DFT results

formula  system  theory  remark  vertical displacement of H2O at 17.8 fs [Å]  vertical displacement of H2O at 37.3 fs [Å]  vertical displacement of H2O at 59.8 fs [Å]  vertical displacement of H2O at 85.3 fs [Å]
siloxane-reconstructed bare α-quartz SiO2(0001) after addition of HF at 7.0 nm⁻²  recoil ejection of H2O from the surface, kick along the outward normal to the group H2O as a whole, which has no covalent bonds to the surface and whose O lies 0.60 Å below the highest atom, 1.44 nm² cell at 0 K, one trajectory after a recoil of 0.8502 eV  r2SCAN molecular dynamics  may be off, as the trajectory didn't conserve energy well  0.52  1.03  1.53  2.01